Simulation summary

crystal	case	functional	remark	result
amorphous InGaZnO4 generated with a cooling rate of 3 K/ps	Ga atom (neighbours O at 1.82, 1.83, 1.84 and 1.86 Å; nearest metal Ga at 3.04 Å; 2.51 Å from the defect) at interstitial H (charge 0; as H on metal; nearest metals Zn at 1.7 Å, In at 2.4 Å, Ga at 2.5 Å, Ga at 2.6 Å and In at 3.0 Å)	LAK on r2SCAN geometries	a learned potential made the glass; this form is never the stable one in HSE06	net s spin on the atom (in its PAW sphere) -0.002 electrons; net p spin on the atom (in its PAW sphere) -0.003 electrons; net d spin on the atom (in its PAW sphere) -0.001 electrons
Ru(0001)-(2×2) with 0.25 ML of O in hcp sites	C atom (bonded to H and 2 N; C-N 1.32 to 1.33 Å) of intact adsorbed 1,2,4-triazole, coverage 0.99 per nm²	r2SCAN on r2SCAN+rVV10 geometries	-	Bader charge of C (ground state) 1.14 e; Bader charge of C (with the core hole, counting its charge) -0.24 e; adsorbate's gain of Bader electrons with the core hole (which overstates the charge transfer) 0.69
I-loss channel forming GeBr2I⁻ in DEA to gaseous GeBr2I2	-	B2GP-PLYP-D3(BJ)//ωB97X-D3(BJ)	not checked against measurements	thermochemical threshold energy at 0 K -1.35 eV
amorphous In-Ga-Zn oxide (In:Ga:Zn = 2:1:2)	O atom (bonded to 2 In and 2 Zn; 3.20 Å from the defect) at interstitial H (charge +1; as a hydroxyl; nearest metals Zn at 2.5 Å, Zn at 2.5 Å, Zn at 2.5 Å, In at 2.6 Å and In at 2.7 Å)	LAK on r2SCAN geometries	such values missed their lab check; a learned potential made the glass; the structure isn't a minimum in HSE06	quadrupole coupling C_Q of ¹⁷O -1.41 MHz
gas-phase dissociative electron attachment e⁻ + Nb(NtBu)Cl → NbCl + NtBu⁻	-	ωB97M-V//ωB97X-D3(BJ)	not checked against measurements	thermochemical threshold energy at 0 K 5.03 eV
m-ZrO2	Zn-for-Zr substitution (Zn_Zr)	r2SCAN	-	Bader charge of the Zn atom (defect charge 0) 1.41 e; Bader charge of the Zn atom (defect charge -2) 1.40 e
Ti at the Σ7 (321)[-111] symmetric tilt grain boundary in bcc Mo	substituting for Mo, 2.69 solute atoms per nm²	PBEsol + Landauer transport	the same calculation in r2SCAN missed its lab check on pure metals' clean boundaries; the solute hardly binds there; the solute's site lies off the boundary plane; may not be converged	specific resistance added to the clean boundary's 0.094 fΩ m²; specific resistance 0.833 fΩ m²; mean electron reflection probability 50.6 %; Landauer conductance per area 0.6082 ×10¹⁵ S/m²
SiHF3* → SiHF2* + F* on the Si-terminated tetragonal WSi2(112) surface	-	r2SCAN+rVV10//rev-vdW-DF2	the same calculation in rev-vdW-DF2 missed its lab check	activation barrier from the adsorbed reactant 0.79 eV; energy of the transition state relative to the gas-phase reactant 0.53 eV
adsorbed Ta[N(CH3)2]3 on the aluminum-terminated (110) surface of Al3Ta	-	optB88-vdW//rev-vdW-DF2	the same calculation in rev-vdW-DF2 missed its lab check	formation energy (against Ta(s), CH4(g), NH3(g) and H2(g)) 3.17 eV
amorphous Ta2O5 with 4.7 OH/nm²	bis(ethylcyclopentadienyl)ruthenium adsorbed on a full inhibitor layer of ethanol (bound by EtOH + OH* → C2H5O* + H2O; 4.7 per nm²), less one molecule per cell,, 1.27 nm² cell	transition-state theory on r2SCAN+rVV10	not checked against measurements; one patch of a glass that a learned potential made; the slab has a lower form; with estimated vibrations	Arrhenius activation energy of molecular desorption (250 °C) 0.74 eV; log10 of the prefactor of molecular desorption in s⁻¹ (250 °C) 18.2; log10 of the rate constant of molecular desorption in s⁻¹ (150 °C) 9.4; log10 of the rate constant of molecular desorption in s⁻¹ (250 °C) 11.1; log10 of the rate constant of molecular desorption in s⁻¹ (350 °C) 12.2
near-interface regular In–O bond, a-HfO2 on a-In3GaZn2O8	2.3 Å into the amorphous In3GaZn2O8 from interface 1, total charge 0, reaction: among the atoms of In-O + HF, a step that breaks O-H and forms O-H	r2SCAN	one path at one site in one model; a more direct path may be much lower; not checked against measurements	energy of the transition state relative to the neutral site alone and HF in the gas 1.08 eV
hexagonal TaSi2	-	r2SCAN	not checked against measurements	electron-phonon coupling constant λ 0.391; transport electron-phonon coupling constant λ_tr (along a) 0.395; transport electron-phonon coupling constant λ_tr (along c) 0.343; logarithmic average phonon energy ω_log 23.1 meV